{"formula": "4H-SiC", "case": "titanium interstitial defect, 4H polytype, charge +1, spin 3/2, about C3v symmetry, nucleus: Si with 4 C at 1.88 to 1.89 Å, 3.68 Å from the atom with the most spin, mean of 3 alike", "xc": "hybrid DFT (HSE06)", "Voronoi atomic spin population ρ [electrons]": 0.015, "net s-electron spin within the atom's projector augmented-wave sphere [electrons]": 0.001, "net p-electron spin within the atom's projector augmented-wave sphere [electrons]": 0.003, "d contribution to the site's PAW-sphere spin magnetisation [electrons]": 0.002}
{"formula": "O vacancy near the interface of orthorhombic Hf0.5Zr0.5O2(100) on amorphous SiO2", "case": "site 0.7 Å inside orthorhombic Hf0.5Zr0.5O2, counted from interface 1, coordinated to 1 Hf and 1 Zr", "xc": "HISS", "remark": "one site in one model; shallow levels aren't counted", "equilibrium defect charge state for EF at the orthorhombic Hf0.5Zr0.5O2 VBM [e]": 2, "most stable charge state for EF at the conduction band minimum of orthorhombic Hf0.5Zr0.5O2 [e]": 0.00}
{"formula": "zinc-blende GaP", "sg": "F-43m", "case": "Si migration by the vacancy mechanism, path: the lowest for long-range travel, on Ga's site, paired with a vacancy of Ga, charge -2", "xc": "DFT-PBEsol", "remark": "not checked against measurements", "ΔP_min, lowest principal value of the transition-state elastic dipole tensor less the orientational average of the ground-state one (P > 0 for expansion) [eV]": -4.7, "middle principal value of the elastic dipole difference between the transition state and the orientational average of the ground state, positive for expansion [eV]": -3.0, "maximum eigenvalue of the elastic dipole difference P_saddle − ⟨Pgs⟩, with ⟨ ⟩ the average over orientations (positive = expansive) [eV]": 4.6}
{"formula": "TiN (100), bare", "case": "reaction [C6H5S]* + Ru(tmm)(CO)3 → [C6H5S]Ru(tmm)(CO)2* + CO (Ru(tmm)(CO)3 = tricarbonyl(trimethylenemethane)ruthenium) at a full inhibitor layer of benzenethiol (bound by PhSH → C6H5S* + ½ H2; 2.8 per nm²), less one molecule per cell,, 1.78 nm² surface unit cell", "xc": "r²SCAN+rVV10", "remark": "an unconfirmed saddle", "Bader charge of the reacting S atom at the transition state [e]": -0.41, "Bader charge of the reacting Ru atom at the transition state [e]": 0.85, "Bader charge of the reacting C atom at the transition state [e]": 1.14}
{"formula": "the reaction HCOOH* → HCOO* + H* on Mo(321)", "xc": "rev-vdW-DF2", "remark": "not checked against measurements", "ΔrE for separately adsorbed species [eV]": -1.40}
{"formula": "amorphous InGaZnO4 cooled from the melt at 3 K/ps", "case": "O atom (neighbours In at 2.09 Å (which has 4 O), In at 2.16 Å (6 O), In at 2.17 Å (6 O), In at 2.39 Å (6 O)), quenched sample no. 3, free of defects, convolved with a 1 eV broadening function, energies calibrated on the observed peak of ZnO", "xc": "r²SCAN with a full core hole", "remark": "such values missed their lab check; a learned potential made the glass", "X-ray absorption onset E_onset at the O K edge (0.25 Mb criterion) [eV]": 531.61, "intensity-weighted mean energy of the O K-edge absorption (528–548 eV) [eV]": 538.33, "X-ray absorption peak energy Ep (O K edge, 1st of 4 peaks) [eV]": 533.3, "O K-edge photoabsorption peak location (no. 2 of 4) [eV]": 537.7, "energy of the 3rd of 4 peaks in the O K-edge XAS spectrum [eV]": 539.0, "location of the 4th of 4 maxima in the O K-edge absorption cross-section [eV]": 544.9}
{"formula": "intermediate 1 in the scission of the Hf-O bond of HfO2 (cluster model Hf(OH)3-OHf(OH)3) by the HF2⁻ anion in an aqueous medium", "case": "1 further explicit water, etchant at 1 mol/L, a path on which the metal first binds the new group; at this point: with the bond whole and a new group other than water on the metal", "xc": "B3LYP-D4/C-PCM", "Hf(central)–O(leaving) bond length [Å]": 1.961, "internuclear separation R(Hf–F) of the new bond [Å]": 2.008, "new bond–leaving group bond angle [deg]": 118}
{"formula": "RuAl", "sg": "Pm-3m", "case": "Co migration by the vacancy mechanism, on Ru's site, paired with a vacancy of Ru", "xc": "PBEsol on r²SCAN geometries", "remark": "not checked against measurements; an upper bound; activation energies built on it missed their lab check", "Em (3D) [eV]": 2.35, "E_saddle,max (solute hops) − E_min (solute–vacancy pair) [eV]": 2.35}
{"formula": "2H-MoS2", "case": "substitutional antimony impurity at the sulfur site, chemical potentials referenced to the elemental phases", "xc": "hybrid DFT (HSE06)", "remark": "not checked against measurements", "defect formation enthalpy with the Fermi energy at midgap [eV]": 1.92, "most stable charge state with the Fermi level at midgap [e]": -1, "charge-state 0 formation energy (EF at the VB maximum) [eV]": 2.54, "charge-state -1 formation energy (EF at the VB maximum) [eV]": 2.65}
{"formula": "orthorhombic LaNiSn", "sg": "Pnma", "case": "structure optimized with r2SCAN, axes chosen so that a > c > b", "xc": "r²SCAN + SOC + Boltzmann transport with a constant relaxation time", "remark": "the same calculation in r2SCAN missed its lab check on Hall coefficients for a constant mean free path", "ordinary Hall coefficient R0 at 295 K in a weak field parallel to a (negative for electron-like carriers) [×10⁻¹⁰ m³/C]": 6.94, "low-field ordinary Hall constant at 295 K for a field applied along the b direction (positive if hole-like) [×10⁻¹⁰ m³/C]": 4.07, "low-field ordinary RH (295 K, H ∥ c) [×10⁻¹⁰ m³/C]": 1.42, "low-field ordinary Hall constant at 295 K, averaged over field directions (positive if hole-like) [×10⁻¹⁰ m³/C]": 4.14}
{"formula": "tetragonal Al3Ti", "sg": "I4/mmm", "case": "substitutional tungsten impurity at the aluminum site, Al 2b site, D0_22 structure", "xc": "DFT-PBEsol", "remark": "not checked against measurements", "formation energy relative to the most stable W site in the extreme Al-rich limit, where a native defect has zero formation energy [eV]": 2.68, "formation energy relative to the most stable W site in the extreme Ti-rich limit, where a native defect has zero formation energy [eV]": 0.19, "formation energy relative to the most stable W site, at the midpoint of the chemical potential range [eV]": 1.44}
{"formula": "stack of two identically oriented MoSe2 monolayers with an interlayer registry halfway between AbA BcB and AbA CaC", "case": "stacking written from the bottom layer up, anion sites capitalized, field D/ε0 applied normal to the layers, positive toward the top, no relaxation in the field", "xc": "DFT (LDA)", "remark": "not checked against measurements", "stacking energy relative to AbA BcB in an external electric field of -2 V/nm [meV per unit cell]": 21.09, "stacking energy relative to AbA BcB in an external electric field of -1 V/nm [meV per unit cell]": 20.77, "stacking energy relative to AbA BcB in an external electric field of -0.4 V/nm [meV per unit cell]": 20.56, "stacking energy relative to AbA BcB in an external electric field of 0 V/nm [meV per unit cell]": 20.42, "stacking energy relative to AbA BcB in an external electric field of 0.4 V/nm [meV per unit cell]": 20.28, "stacking energy relative to AbA BcB in an external electric field of 1 V/nm [meV per unit cell]": 20.06}
{"formula": "amorphous In-Ga-Zn oxide (In:Ga:Zn = 2:1:2)", "case": "O atom (bonded to 2 In and 2 Zn; 3.35 Å from the defect) at interstitial H (charge +1; as a hydroxyl; nearest metals Ga at 2.3 Å, Zn at 2.4 Å, Ga at 2.5 Å, Ga at 2.9 Å and In at 3.3 Å)", "xc": "DFT (r2SCAN)", "remark": "not checked against measurements; a learned potential made the glass; includes a lasting rearrangement of the glass; without the cell's charged background, about 0.2 eV higher per unit of positive charge; with the core hole its sign may differ", "initial-state ΔBE(O 1s) vs. the O mean in the defect-free film [eV]": -0.39, "initial-state O 1s core-level binding energy shift relative to the same atom in the defect-free structure [eV]": 0.01}
{"formula": "a-In–Ga–Zn–O with cation ratio In:Ga:Zn = 4:2:3", "case": "O atom (bonded to 2 In and 1 Zn; 3.24 Å from the defect) at an O vacancy (charge 0; the missing O was bonded to 1 In, 1 Ga and 1 Zn; nearest metals Ga at 1.6 Å, Zn at 1.7 Å, In at 2.3 Å, In at 3.0 Å and Zn at 3.1 Å)", "xc": "DFT (r2SCAN)", "remark": "such values missed their lab check; a learned potential made the glass", "¹⁷O quadrupolar coupling constant C_Q [MHz]": 5.62, "EFG asymmetry parameter η": 0.38}
{"formula": "tin atom replacing nickel at the Σ3 [1-10](112) symmetric tilt grain boundary in NiAl of CsCl type", "case": "Ni substitutional site, 2.4 Å off the boundary plane, 1 solute/0.80 nm²", "xc": "DFT (r2SCAN)", "remark": "not checked against measurements", "solute segregation energy, referenced to a substitutional site in bulk NiAl (negative values favour segregation) [eV]": 0.12}
{"formula": "monoclinic HfO2", "case": "substitutional arsenic impurity at the oxygen site, 3-coordinate O site, mean O–Hf bond length 2.08 Å, spin-only moments 0 μB (charge +7) and 1 μB (charge +6)", "xc": "DD-r²SCAN", "remark": "it has rearranged away from the named sites; one charge is never the lowest (negative U); an unsure charge correction; one vibration describes it poorly; such values missed their lab check", "SHR in charge state +7, from the geometry of charge state +6": 72, "effective phonon energy ħΩ in charge state +7, along the +7/+6 configuration coordinate [meV]": 30, "SHR in charge state +6, from the geometry of charge state +7": 89, "effective phonon energy ħΩ in charge state +6, along the +7/+6 configuration coordinate [meV]": 25}